RPBE on rescaled r2SCAN geometries predicts that the substitutional-interstitial Cu-B pair (Cu on the Al site) in Al in Fm-3m (supercell of 108 sites, pair distance 3.59 Å, 3 shared host neighbours, B with 6 neighbouring Al) (remark: not checked against measurements; may not be converged with the k-mesh) has a binding energy Eb (positive values indicate an attractive interaction) of 0.042 eV. r2SCAN on HSE06 geometries gives a pair made of a S atom occupying an O lattice site and a S atom occupying an O lattice site (S_O–S_O) in β-Ga2O3 (charge +1, spin 1/2, on the O site with 3 Ga at a mean 1.91 Å and the O site with 3 Ga at a mean 1.91 Å, about Ci symmetry, nucleus: Ga with 5 O at 1.93 to 2.09 Å and 1 S at 2.36 Å, 2.36 Å from the atom with the most spin, mean of 2 alike) (remark: this charge is never the stable one) a ⁶⁹Ga quadrupole coupling constant of 6.93 MHz and a local spin population from Voronoi analysis of 0.050 electrons. r²SCAN gives an O vacancy with added H near the interface of SiO2 on the polar faces of 4H-SiC (model 3) (depth 0.8 Å in a-SiO2 from interface 1, on Si-face 4H-SiC (0001)) (remark: one site in one model; not checked against measurements) a passivation reaction energy Er w.r.t. H2 molecules, with the Fermi energy at the centre of the 4H-SiC band gap (negative values exothermic) of 0.74 eV. LAK on r2SCAN geometries predicts that an O atom (bonded to 1 Ga and 3 Zn; 2.75 Å from the defect) at an O vacancy (charge +2; the missing O was bonded to 2 Ga and 1 Zn; nearest metals Zn at 1.6 Å, Ga at 2.2 Å, Ga at 2.6 Å, Zn at 3.2 Å and Ga at 3.3 Å) in amorphous gallium zinc oxide with an atomic Ga:Zn ratio of 1:1 (remark: such values missed their lab check; a learned potential made the glass; includes a lasting rearrangement of the glass) has a ¹⁷O quadrupole coupling C_Q (eQV_zz/h) of 1.39 MHz.